[RPBE//rev-vdW-DF2] Ir(EtCp)(CO)2 adsorbed on Ir(111) precovered with 5.6 CO per nm², surface cell area 1.61 nm² (remark: the same calculation in rev-vdW-DF2 missed its lab check on clean surfaces): adsorbate binding energy (negative = attractive) = 0.29 eV
[r²SCAN+rVV10] α-quartz SiO2(0001) slab with 9.7 F per nm², in which 2.1 O per nm² had each been exchanged for 2 F, removal of one surface atom as SiF4(g), 1.44 nm² surface cell (remark: not checked against measurements; an upper bound): removal energy at the easiest site found, with any ligands taken from the surface = 1.87 eV
[r2SCAN] BN (P63mc), B4 structure, tensile axis ∥ [2-1-10], uniaxial stress state (remark: this method missed its lab check; in r2SCAN an instability sets in before the peak): ideal strength in tension (first peak of the true stress vs. strain curve) = 93.0 GPa, ideal strength to Young's modulus ratio = 0.098
[rev-vdW-DF2] reaction Ir(CH2CHCH)* → Ir* + CH2CHCH* on Si-terminated IrSi(011) (axes b < a < c) precovered with 15.3 Si per nm², surface cell area 1.57 nm² (remark: the surface itself rearranges; the layer is metastable; the barrier may be too low, as DFT didn't follow the whole path): transition-state Ir–C bond length for the bond being broken = 3.32 Å, magnitude of the imaginary frequency at the transition state in the rigid-slab approximation = 48 cm^-1, net adsorbate charge at the transition state from Bader analysis = -2.41 e
[harmonic transition-state theory on rev-vdW-DF2] the reaction HCl* → Cl* + H* on Si-terminated NiSi2(111) precovered with 5.2 Cl per nm², 1.15 nm² cell (remark: this method missed its lab check on clean surfaces' barriers; any barrier to entering the layer is left out): log10 of the probability of reaction per impinging gas molecule at 300 °C, provided the layer does not block it = -2.0
[ωB97X-D3(BJ)] gaseous MoH(C6H6)(CH3)(CO)2: μ = 4.96 D
[r2SCAN] c-Si, (In_Si–Zn_Si) defect complex, total spin moment of 1 μB in the 0 charge state and 0 μB in the -1 charge state (remark: depends on the cell's size; such energies were too low in their lab check): vertical emission energy for recombination of a conduction band electron with the defect in charge state 0 = 0.58 eV, vertical absorption energy for exciting an electron from the defect at charge -1 to the conduction band = 0.62 eV, vertical emission energy for recombination of a valence band hole with the defect in charge state -1 = 0.16 eV, vertical optical ionization energy, hole to the valence band, initial charge state 0 = 0.19 eV
[rev-vdW-DF2//r²SCAN+rVV10] clean Pt(111), reaction TaCl5 → TaCl4* + Cl* (dissociative adsorption), 1.07 nm² surface cell (remark: not checked against measurements; its electronic state is in doubt): E_ads before reaction (negative = bound) = -1.71 eV, ΔE_rxn from the separated reactants to the product = -1.97 eV